methylated a-SiO2 slab modeling SiOCH, bearing 2.8 Si-CH3 groups and 1.4 OH groups per nm², reaction O-H* + SiMe3(NMe2) → O-SiMe3* + HNMe2 (SiMe3(NMe2) = (dimethylamino)trimethylsilane), 1.45 nm² periodic slab model by r²SCAN+rVV10 (remark: this method missed its lab check on barriers; one patch of a glass that a learned potential made; the slab may have a lower form) => activation barrier (from the adsorbed state) 0.56 eV, transition-state energy (relative to the separated reactants) -0.28 eV
amorphous InGaZnO4 of low density (5.24 g/cm³), O atom (bonded to 2 In and 1 Ga; 3.54 Å from the defect) at interstitial H (charge +1; as a hydroxyl; nearest metals Zn at 2.5 Å, In at 2.7 Å, Ga at 3.2 Å, Ga at 3.4 Å and Zn at 3.5 Å) by r2SCAN (remark: such values missed their lab check; a learned potential made the glass) => quadrupole coupling C_Q of ¹⁷O 4.06 MHz, field-gradient asymmetry η 0.50